Computed values

- tetragonal Cu₂Ta₂Hf₂Ge₂Si₄SeS in P4mm: r2SCAN, for its lowest face γs 0.26 J/m2, work function Φ 4.77 eV
- Ca7AgCu6O12Cl4 in Amm2: r2SCAN+rVV10, for its lowest face γs 0.25 J/m2, work function Φ 6.17 eV
- hexagonal CuYO₂ in P6₃/mmc: r2SCAN+U, for its lowest face γs 0.87 J/m2, E_vac − E_VBM for this surface 4.97 eV
- CeNb2C3 in P-3m1: r2SCAN, for its lowest face γs 1.28 J/m2, work function Φ 3.03 eV
- monoclinic Sn₂Pb₃Nb₃Ti₆K in C2/m: r2SCAN+rVV10, for its lowest face γs 0.22 J/m2, work function Φ 2.43 eV
- hexagonal Nd₁₈K₂Te₂₁ in P6̄2m: r2SCAN+rVV10, for its lowest face γs 0.30 J/m2, work function Φ 1.60 eV
- monoclinic La₃Ba₅Sb₆ in P2₁: r2SCAN+rVV10, for its lowest face γs 0.70 J/m2, work function Φ 2.27 eV
- tetragonal BiTlBe₁₆Cu₁₄Ni₄ in P4mm: PBEsol, for its lowest face γs 0.32 J/m2, work function Φ 4.13 eV
- tetragonal V₅Ge₃ in I4/mcm: r2SCAN, for its lowest face γs 1.79 J/m2, work function Φ 4.25 eV
- rhombohedral Hf₃MnSe₇ in R3̄: r2SCAN+rVV10, for its lowest face γs 0.13 J/m2, E_vac − E_VBM for this surface 5.93 eV
- trigonal Sn₂Ti₅B₈ in P3̄m1: r2SCAN, for its lowest face γs 0.40 J/m2, work function Φ 4.80 eV
- triclinic SnFe₈Se₁₈ in P1̄: r2SCAN+rVV10, for its lowest face γs 0.42 J/m2, E_vac − E_VBM for this surface 4.38 eV
- hexagonal Co₆CsGe₈ in P6/mmm: r2SCAN, for its lowest face γs 0.30 J/m2, work function Φ 1.25 eV
- tetragonal TaTiSrKN₄ in P4/nmm: r2SCAN, for its lowest face γs 0.34 J/m2, work function Φ 2.28 eV
- TaW10Mo3As in P4/nmm: r2SCAN, for its lowest face γs 0.24 J/m2, work function Φ 4.33 eV
- trigonal BeCN₂ in P3̄c1: r2SCAN, for its lowest face γs 0.37 J/m2, E_vac − E_VBM for this surface 5.85 eV
- trigonal HfSc₃C₂ in P3̄m1: r2SCAN, for its lowest face γs 0.87 J/m2, work function Φ 3.71 eV
- Ca3TeO6 in R-3: r2SCAN, for its lowest face γs 1.17 J/m2, E_vac − E_VBM for this surface 4.81 eV
- triclinic Mn₉Li₄O₂₀ in P1̄: r2SCAN+U, for its lowest face γs 0.31 J/m2, E_vac − E_VBM for this surface 6.44 eV
- tetragonal Ti₃La₂Cs₂O₁₀ in I4/mmm: r2SCAN, for its lowest face γs 0.07 J/m2, E_vac − E_VBM for this surface 2.84 eV
- Ti16Ga7C8Cl in P-6m2: PBEsol, for its lowest face γs 0.29 J/m2, work function Φ 4.25 eV
- rhombohedral AuNb₂C in R3̄m: r2SCAN, for its lowest face γs 1.06 J/m2, work function Φ 4.27 eV
- monoclinic DyNaO₂ in C2/c: r2SCAN+rVV10, for its lowest face (remark: 4f levels left out) γs 0.99 J/m2, E_vac − E_VBM for this surface 4.44 eV
- cubic SnRaO₃ in Pm3̄m: r2SCAN+rVV10, for its lowest face γs 1.35 J/m2